{"compound": "Rb2Se3", "space_group": "Cmc21", "method": "r²SCAN", "r2SCAN-calculated ε_inf": 5.08}